Simulation summary

crystal; space group; system; theory; remark; result
GdMnAl4; Pmma; -; r2SCAN, from the Fermi surface; -; ⟨ħω_p⟩ 2.70 eV
NdCoB5O10; P2_1/c; -; r2SCAN+U; -; "shear elastic modulus 79 GPa; Young's modulus of elasticity 204 GPa"
BaMg2O3; Cmc2_1; -; HSE; -; calculated minimum vertical gap between the valence and conduction bands 5.18 eV
Ta3Ge; P4_2/n; (110)-oriented surface; PET-MAD, on structures that it relaxed and DFT didn't; on (110), with the saddle 0.34 eV below the gas; dissociative adsorption barrier of gas-phase H2 (MLIP, on MLIP-relaxed structures) 0.00 eV
Cu4ZrTe4; I-42m; (213)-oriented surface; r2SCAN+rVV10; may be polar; surface energy 0.6 J/m2
layered cesium antimony iodide; -; -; r2SCAN+rVV10; -; E_form -1.0 eV/atom
Y3Ga; Pm-3m; -; r²SCAN; -; "elongation of the equilibrium crystal shape 1; flatness of the Wulff construction 1; area fraction of the dominant facet family in the Wulff shape 40 %; weighted surface energy of the Wulff shape 0.947 J/m2; formation energy of a 5 nm nanoparticle -0.056 eV/atom; degree of sphericity of the equilibrium crystal habit 0.96"
CaLa5S8; I-4; -; r2SCAN+rVV10; -; magnetic moment per atom 0.0 μ_B/atom